First-principles data

Within the RPA on formation and cohesion (on r²SCAN's orbitals), Ge$_3$Te$_4$ (space group R$\bar{3}$m) is found to have a formation energy in the random phase approximation of 0.03 eV atom⁻¹ and an atomisation energy per atom within the random phase approximation (RPA) of 2.90 eV atom⁻¹.
Sr$_2$LaFe$_3$O$_9$ (space group P$\bar{3}$m1) was studied in r2SCAN, where its average volume per atom equals 11.5 Å³/atom.
Within HSE06, YIn$_7$Se$_{20}$ (space group Cm) is found to have a calculated band gap E$_g$ of 1.43 eV.
CuV$_5$O$_{12}$ (space group C2/m) was studied in r²SCAN+U, where its shear modulus equals 61 GPa and its tensile modulus equals 154 GPa.
Sc$_7$Hf$_{16}$VN$_{16}$ (space group Fmmm) was studied in r2SCAN, where its shear modulus equals 111 GPa and its tensile modulus equals 275 GPa.
the (100) CdTiO$_3$ surface (space group Pna2$_1$) was studied in r²SCAN+rVV10, where its surface energy per unit area equals 1.28 J m-2.
Nd2MnGaO6 (space group P21/c) was studied in HSE06, where its density equals 7.15 g/cm^3 and its formation energy with respect to competing phases equals 25 meV atom⁻¹.
Within r²SCAN+rVV10, In$_2$GeI$_8$ (space group C2/m) is found to have a magnetization M of 0.00 Bohr magnetons per atom.
Within r2SCAN, CaPd7 (space group Fm-3m) is found to have a bulk modulus B$_0$ of 146 GPa.
Within r2SCAN, Ti$_2$GaGe$_3$ (space group Amm2) is found to have a magnetization M of 0.00 Bohr magnetons per atom.
MgZrGa2 (space group P4/mmm) was studied in r2SCAN, where its average volume per atom equals 17.8 Å³/atom.
Ni$_{\mathrm{i}}$ in Mg$_3$MoO$_6$ (space group R3) was studied in r2SCAN, where its binding energy of a single interstitial Ni atom equals -1.86 eV, its relaxation volume Ω$_{rel}$ of an interstitial nickel atom equals 9.7 Å^3 and its total magnetic moment of the cell with one extra Ni atom relative to the pristine cell equals 0.00 μ_B.